Simulation summary

ZrIrCoAl [F-43m], under biaxial strain of +2.4% in the (001) plane | HISS | atomic volume: 15.5 Å³ per atom